formula, theory, spacing [Å]
magnesium aluminate (001)/niobium (110) interface, r2SCAN+rVV10, 2.39
bismuth oxychloride (001)/nickel (001) interface, r2SCAN+rVV10, 2.14
gallium phosphate (01−12)/CuPd (110) interface, r2SCAN+rVV10, 2.00
magnesium aluminate (001)/vanadium (110) interface, r2SCAN+rVV10, 1.88